formula & space group & case & method & remark & result \\
\hline
antipolar orthorhombic (Pbca) ZrO2 with Lu on 6.25% of the cation sites and Nb on 6.25% of the cation sites & - & stress-free, one quasi-random Zr28Lu2Nb2O64 cell & r²SCAN+rVV10 & not checked against measurements & energy relative to the polar Pca21 phase -13.1 meV per formula unit \\
w-AlN & - & Mo incorporated on the Al sublattice, charge +3, atom: N with 1 Mo at 1.87 Å and 3 Al at 2.02 Å, 1.9 Å from the defect & PBEsol ΔSCF on r²SCAN geometries & such values missed their lab check & core-level N 1s binding-energy shift (relative to the perfect crystal) 2.73 eV \\
SiO$_{2}$ in a low-density amorphous state & - & one H2O molecule, at the bottleneck of one simulation cell, centered 3.04 Å from the nearest atom of the unperturbed glass, shortest guest–host contact H···O 2.51 Å & transition-state theory on r²SCAN+rVV10 & not checked against measurements; the glass is a bond-switching model; one of the path's saddles is unconfirmed, so the barrier may be too low; a lower path may be missing; uncertain by an order of magnitude or more; a real film may be far more permeable & log10 of the permeability in mol/(m s Pa) (that cell's, dilute gas, 200 °C) -11.3; log10 of the permeability in mol/(m s Pa) (that cell's, dilute gas, 400 °C) -11.9; log10 of the permeability in mol/(m s Pa) (that cell's, dilute gas, 900 °C) -12.3 \\
the reaction CHCHCHCCH* → CHCHCH* + CHC* on Si-terminated MnP-type RhSi(011) (axes b < a < c) & - & - & optB88-vdW//rev-vdW-DF2 & not checked against measurements & reaction energy (each species adsorbed separately) 0.19 eV \\
monoclinic HfO2 & P21/c & Na on Hf's site, net spin 3 μB at charge +2 and 2 μB at charge +1 & HISS & the spin is unsure; the same atoms are lower as another defect; the host also self-traps holes; from an extrapolated curve; such barriers missed their lab check, and real ones can be far lower & classical capture barrier from the configuration-coordinate curves (hole capture at charge +1) 0.05 eV; Marcus capture barrier (hole capture at charge +1) 0.06 eV \\
H$_{2}$O/Si(111):CH$_{3}$, with each top-layer Si bonded to a single CH$_{3}$ & - & intact molecule, surface coverage 0.87 nm^-2 & CCSD(T)-corrected RPA+rSE//r²SCAN+rVV10 & not checked against measurements & adsorption energy (negative if bound) -0.10 eV \\
amorphous SiOCN with 11% H (modelled as Si40O40N18C10H14) & - & one CH4 molecule, at one cell's bottleneck, in a ring of 9 Si, 2 C, 4 N and 3 O atoms, centred 1.66 Å from the nearest atom of the undisturbed glass, closest contact H to H 1.79 Å & transition-state theory on r²SCAN+rVV10 & not checked against measurements; the glass is a bond-switching model; may hold only below about 10^5 Pa; uncertain by an order of magnitude or more; a real film may be far more permeable & log10 of the permeability in mol/(m s Pa) (that cell's, dilute gas, 25 °C) -42.7 \\
amorphous In-Ga-Zn oxide (In:Ga:Zn = 4:2:3) & - & In atom (neighbours O at 2.05, 2.06, 2.16, 2.25, 2.37 and 2.51 Å; nearest metal Zn at 3.24 Å; 2.63 Å from the defect) at interstitial H (charge +1; as a hydroxyl; nearest metals Ga at 2.5 Å, In at 2.5 Å, In at 2.6 Å, Ga at 2.7 Å and In at 2.8 Å) & LAK ΔSCF on r²SCAN geometries & not checked against measurements; a learned potential made the glass; without the cell's charged background, about 0.2 eV higher per unit of positive charge & core-level In 3d binding-energy shift (relative to its element's mean in the defect-free film) 0.34 eV \\
the reaction Al(N(CH3)2)3* + Ti(N(CH3)2)2Cl2* → Al(N(CH3)2)3Cl* + Ti(N(CH3)2)2Cl* on Al-terminated γ-TiAl(110) & - & - & RPBE//rev-vdW-DF2 & - & activation barrier from the separately adsorbed reactants 1.66 eV \\
bare anatase TiO2(101) & - & surface Ti atom (bonded to 5 O, and to N of the adsorbate; 0.5 Å below the adsorbate-free surface's top heavy atom) beside the adsorbed product of the step Hf(NMe2)4 → Hf(NMe2)3* + NMe2*, coverage 0.86 per nm² & r²SCAN ΔSCF on r²SCAN+rVV10 geometries & its lab check passed, but had no case like this; the product may have lower forms; less sure for a transition metal in a compound & initial-state part of the Ti 2p3/2 shift (relative to the substrate's own line) -0.62 eV \\
isolated F⁰–Sn⁰ atom pair & - & lowest electronic state found, head-on collision, vs. center-of-mass energy & scalar-relativistic MP2 & not checked against measurements & distance of closest approach (at 1000 eV) 0.4833 Å; distance of closest approach (at 3000 eV) 0.315 Å \\
Li and Sc co-doped wurtzite ZnO (4.17% and 4.17% of cation sites, respectively) & - & fully relaxed, single Zn$_{44}$Li$_{2}$Sc$_{2}$O$_{48}$ SQS & HSE06 & not checked against measurements & lattice constant a 3.257 Å; lattice constant c 5.209 Å \\
BPSG oxide with atomic ratios B/Si = 3/14 and P/Si = 2/14 (simulation cell Si$_{28}$B$_{6}$P$_{4}$O$_{75}$) & - & one N2 molecule, at one cell's bottleneck, in a ring of 5 Si, 1 B, 1 P and 7 O atoms, centred 2.26 Å from the nearest atom of the undisturbed glass, closest contact N to B 2.54 Å & rev-vdW-DF2 on r²SCAN+rVV10 geometries & not checked against measurements; the glass is a bond-switching model & barrier to permeation (highest point of the easiest path through the glass, relative to the free gas) 0.80 eV; barrier to diffusion (highest point of the easiest path through the glass, relative to the lowest site) 0.99 eV \\
elementary step WO(C$_{2}$H$_{4}$)Cl$_{3}$* + * → WOCl$_{3}$* + C$_{2}$H$_{4}$* on W(110) & - & - & rev-vdW-DF2 & this method missed its lab check; a bond is so stretched that an adsorbate may be little more than its pieces; the barrier may be far too high, as the path may not begin at the reactant's lowest pose; only an estimate, as no saddle converged & activation barrier from the adsorbed reactant 1.25 eV \\
low-density a-InGaZnO$_{4}$ model with ρ = 5.24 g·cm⁻³ & - & In atom (bonded to 5 O at 2.06 to 2.26 Å), pristine structure from quench run 1 & HSE06 on r²SCAN geometries & such values missed their lab check, which had only other elements; a learned potential made the glass & quadrupole coupling C_Q of ¹¹⁵In 273 MHz \\
single Mo adatom on the Cu(100) surface alloy with 25 at.% Al in the outermost layer & - & - & r²SCAN+rVV10 & this method missed its lab check on metal adatoms; the added element's arrangement is assumed & adsorption energy from the free atom (negative if bound) -2.707 eV \\